Calculated properties

Task: estimate the r2SCAN meta-GGA result for trigonal Mo₂WNbC₂Si₂ (P3m1) (SL with (m, n) = (1, 1)).
Answer: energy of formation -0.12 eV/atom

Task: estimate the revPBE result for TiMo2RuCN (Imm2) (1 + 1 superlattice) (remark: doubtful: it includes the strain energy of another functional's geometry).
Answer: energy of formation -0.25 eV/atom

Task: estimate the DFT (PBE) result for hexagonal MoWSe₂S₂ (P-6m2) (SL with (m, n) = (2, 2)) (remark: doubtful: it includes the strain energy of another functional's geometry).
Answer: energy of formation -0.68 eV/atom

Task: estimate the DFT (PBE) result for orthorhombic Ca-Pb-Sn compound Ca₂PbSn₅ (Pmmm) (remark: doubtful: it includes the strain energy of another functional's geometry).
Answer: energy of formation -0.37 eV/atom